Ge1 In1 La1 O1 in #129 / HSE06 / calculated bandgap energy: 0.0 eV
Ag2 Ba1 Si1 Te4 in #23 / PBEsol, harmonic / lowest zone-centre optic phonon wavenumber calculated with PBEsol (negative when imaginary): -12 1/cm / PBEsol maximum zone-center phonon frequency without the nonanalytic term: 347 1/cm / lowest cell-doubling zone-boundary phonon frequency from PBEsol (imaginary frequencies given as negative): 10 1/cm / most negative imaginary-mode wavenumber calculated with the PBEsol functional (0 if none): -12 1/cm / phonon ω_max (PBEsol): 358 1/cm
Au3 Cs2 P2 Rb1 in #166 / r2SCAN, of the electrons alone, at long wavelengths / double refraction: 0.437 / refractive index n: 2.537
Al1 I1 O3 Ti1 in #148 / r2SCAN / enthalpy of formation: -2.8 eV/atom
In1 Rh4 Tb3 in #123 / r2SCAN / theoretical density: 10.96 g/cm^3 / E_compound − E_competing phases: 34 meV atom⁻¹ / Fermi-level density of states: 0.30 per eV per atom
F1 I1 Ra1 in #129, temperature: 300 / Boltzmann equation in r2SCAN / r2SCAN direction-averaged lattice thermal conductivity κ_L at room temperature: 1.46 W/(m K)
WMoSe4 in P-6m2 / HSE06 / valence band complexity factor N_v*K* from HSE06: 2.4 / hole density-of-states effective mass (HSE06): 0.99 mₑ / HSE06 hole effective mass along the lightest direction: 0.37 mₑ / smallest HSE06-calculated vertical energy distance from the hole band to the next band near the VB edge: 0.34 eV / assured valence-band Fermi surface complexity factor N_v*K* from HSE06: 2.4 / assured DOS mass m_d* for holes from HSE06: 0.99 mₑ
Al1 In1 Se3 in #36 / r2SCAN / average electron effective mass: 0.24 mₑ